DFT results

Task: estimate the transition-state theory on r²SCAN+rVV10 result for the reaction O-[C3H9Si]* + MoO2Cl2 → O-MoOCl2(O[C3H9Si])* at a full inhibitor layer of (dimethylamino)trimethylsilane (bound by SiMe3(NMe2) + H* → SiC3H9* + C2H7N; 2.8 per nm²) on a-SiO2 slab with 4.1 surface OH per nm² (1.45 nm² cell, gas at 10 Pa) (remark: not checked against measurements; an unconfirmed saddle; one patch of a glass that a learned potential made; the slab has a lower form; with estimated vibrations).
Answer: log10 of the frequency factor for reaction of the adsorbed molecule in s⁻¹ at 400 °C 11.9 and log10 of the forward rate constant from the adsorbed state (s⁻¹) at 400 °C 1.6